Crystal & Space group & System & Method & Remark & net magnetization [μB/atom] & expt. \\
\hline
V4CdO10 & Amm2 & +0.75% uniaxial strain along [001] & HSE12 & - & 0.1 & - \\
V-Mo-Co compound V$_{4}$Mo$_{3}$Co & #123 & - & LDA & - & 0.0 & - \\
MnNi6Zn & P4/mmm & - & PBEsol & - & 0.7 & - \\
Co-Cu compound CoCu$_{7}$ & #10 & with the lattice vectors of AgCu$_{7}$ & BEEF-vdW & - & 0.2 & - \\
GdScP2 & R-3m & - & PBEsol+SOC & - & 1.7 & - \\
titanium vanadium ruthenium silicide (Ti$_{3}$VRu$_{2}$Si$_{4}$) & #38 & - & PBEsol & - & 0.0 & - \\
B2 CoFe & - & +1.6% strain along the [001] axis, no transverse cell relaxation & WC & - & 2.2 & unstrained CoFe (CsCl type (B2), Pm-3m): saturation moment per atom = 2.35 μB (atomically ordered) \\
TiVO4 & I41md & -1% uniaxial strain along [100] & AM05 & - & 0.2 & - \\
Nb3Mo2Co & Cmmm & - & r2SCAN & - & 0.2 & - \\
Ta-Ni compound TaNi$_{7}$ & #12 & alternating spin-up and spin-down (010) planes & r2SCAN & - & 0.0 & - \\
neptunium nickel silicide (NpNi$_{2}$Si$_{2}$) & #139 & biaxially strained by +0.75% in the (110) plane & PBEsol+SOC & - & 0.0 & - \\
Sn$_{2}$MnSe$_{3}$S$_{3}$ & #8 & biaxially strained by +1.5% in the (001) plane & LDA & - & 0.3 & - \\
La-Fe compound LaFe & #63 & with the lattice vectors of LaPd & HSE06 & - & 1.1 & - \\
GdCoC2 & Cc & - & LDA+U & - & 1.8 & - \\
Zn4MnSe4Te & I-4 & on the lattice of Cd4MnSe4Te & r2SCAN & - & 0.5 & - \\
Co-Rh-Ni-Al compound Co$_{4}$RhNiAl$_{6}$ & #44 & under uniaxial strain of -0.5% in the [001] direction & HSE06 & - & 0.3 & - \\
indium vanadium fluoride (In$_{2}$VF$_{6}$) & #12 & alternating spin-up and spin-down (110) planes & HSE06 & - & 0.0 & - \\
alpha-O & #12 & 3 GPa & rVV10 & - & 1.0 & - \\
MnFeIr$_{2}$Co$_{2}$Pb$_{2}$ & #115 & with the lattice vectors of MnFeIr$_{2}$Co$_{2}$Ga$_{2}$ & r2SCAN & - & 1.4 & - \\
Fe-Pt compound FePt$_{5}$ & #123 & - & LDA & - & 0.5 & - \\
Mg-V-Co-Ga compound MgVCo$_{4}$Ga$_{2}$ & #123 & - & MS0 & doubtful & 0.2 & - \\
SbFeO3 & Pnma & - & r2SCAN & not the ground state & 1.0 & - \\
CrNbO3 & R-3c & - & LDA & - & 0.9 & - \\
Ce-Ga compound CeGa & #63 & biaxially strained by +2% in the (001) plane & PBEsol & - & 0.5 & - \\
Mn-Pt-Pd compound MnPtPd$_{2}$ & #123 & - & HSE03 & - & 1.3 & - \\
FeCo2Cd & P4/mmm & - & r2SCAN & - & 1.6 & - \\
calcium scandium iron sulfide (CaSc$_{2}$FeS$_{6}$) & #148 & - & PBEsol & - & 0.2 & - \\
Cu-Ni-Zn compound CuNi$_{5}$Zn$_{2}$ & #139 & with the lattice vectors of CuNi$_{5}$Al$_{2}$ & r2SCAN+rVV10 & - & 0.2 & - \\
LaIrSbO$_{6}$ & #163 & - & r2SCAN & - & 0.1 & - \\
Fe-Zn compound Fe$_{3}$Zn & #225 & - & WC & - & 1.7 & - \\
strontium vanadium oxide (SrV$_{3}$O$_{8}$) & #11 & - & r2SCAN & - & 0.1 & - \\
sodium copper manganese selenide (NaCuMnSe$_{2}$) & #8 & - & HSE06 & - & 0.0 & - \\